DFT results

Compound & Space group & Theory & Result \\
\hline
Au2 Ti1 Zn1 & Fm-3m & r²SCAN & D(E$_F$) with spin-orbit interaction 0.54 per eV per atom \\
Ca2 Ir2 Pu1 & Immm & r²SCAN & D(E$_F$) with spin-orbit interaction 0.55 per eV per atom \\
Ga3 Pt1 Sr2 & P-6m2 & r²SCAN & D(E$_F$) with spin-orbit interaction 0.61 per eV per atom \\
Na2 Sn4 Sr1 & C2/c & r²SCAN & D(E$_F$) with spin-orbit interaction 0.08 per eV per atom \\
Bi1 Sb1 Y2 & R-3m & r2SCAN+rVV10 & D(E$_F$) with spin-orbit interaction 0.14 per eV per atom \\
Hf5 Rh4 Ta1 & P4/mmm & r²SCAN & D(E$_F$) with spin-orbit interaction 0.67 per eV per atom; E$_{coh}$ (SOC) 6.59 eV/atom \\
Na4PaO5 & I4/m & r²SCAN & D(E$_F$) with spin-orbit interaction 0.24 per eV per atom \\
In1 Sn1 Te2 & R-3m & r2SCAN+rVV10 & D(E$_F$) with spin-orbit interaction 0.43 per eV per atom \\
PdIn2Sn2 & I41/amd & r²SCAN & D(E$_F$) with spin-orbit interaction 0.45 per eV per atom \\
Rh4Sb & I4/m & r²SCAN & D(E$_F$) with spin-orbit interaction 1.18 per eV per atom \\
Nb6 Ta3 W1 & P2$_1$/m & r²SCAN & D(E$_F$) with spin-orbit interaction 1.18 per eV per atom; E$_{coh}$ (SOC) 6.83 eV/atom \\
Au1 Ga1 La2 Rh1 & P2$_1$/m & r²SCAN & D(E$_F$) with spin-orbit interaction 0.73 per eV per atom \\
Ge2 Pt1 Tm1 & Immm & r²SCAN & D(E$_F$) with spin-orbit interaction 0.26 per eV per atom \\
Al1 Hf2 Si1 & P2$_1$/m & r²SCAN & D(E$_F$) with spin-orbit interaction 0.48 per eV per atom; E$_{coh}$ (SOC) 5.74 eV/atom \\
Sc2MgHfRh4 & R-3m & r²SCAN & D(E$_F$) with spin-orbit interaction 0.23 per eV per atom; E$_{coh}$ (SOC) 5.58 eV/atom \\
Cu1 Pu1 Rb1 Se1 Te2 & P2$_1$/m & r2SCAN+rVV10 & D(E$_F$) with spin-orbit interaction 0.44 per eV per atom \\